* Bi$_{5}$Ba$_{2}$Rb in Cmc2$_{1}$: r²SCAN+rVV10 bulk modulus B 24 GPa
* SbO$_{5}$P in C2/c: r²SCAN+rVV10 bulk modulus B 101 GPa
* Nb$_{18}$Ti$_{5}$MnO$_{36}$ in P3: r²SCAN+U bulk modulus B 158 GPa
* AlSrSi in P$\bar{6}$m2: r²SCAN+rVV10 bulk modulus B 57 GPa